Computed values

At the EAM (force field) level, Pd5Ag [C2/m] (-1% biaxial strain in the (001) plane) shows an energy relative to the unstrained structure of 2.598 meV per atom and an average in-plane stress (tensile positive) of -2.862 GPa.
According to r²SCAN+rVV10, C₁₈H₁₂N₄ [P1̄, triclinic] (at 2 GPa) has a direction-averaged hole mass m_h (harmonic mean) of 0.520 m0.
At the r²SCAN+D3(BJ) level, ZnSnS₃ [R3̄, rhombohedral] shows a computed energy gap of 1.72 eV.
At the PBEsol level, Ba2Ga2O5 [Imma] shows a formation energy per atom of -2.36 eV per atom.
At the PBEsol level, ScAl₆GaAs₈ [P3m1, trigonal] (remark: doubtful: the cell is unstable against strain in DFT) shows a stiffness matrix element C11 of 116.9 GPa, a stiffness matrix element C12 of 47.74 GPa, a stiffness matrix element C13 of 39.36 GPa, a stiffness matrix element C33 of 138.2 GPa and a stiffness matrix element C44 of -6.95 GPa.
According to SCAN, ordered Ta₀.₅Nb₀.₅C [P6̄m2, hexagonal] has a mean atomic volume of 11.0 A^3/atom.
According to SCAN+rVV10, Mg3N2 [P63/mmc] has a mean atomic volume of 12.3 A^3/atom.
According to r2SCAN, Ca₂MgO₃ [P3̄m1, trigonal] has a computed minimum direct energy gap of 5.112 eV.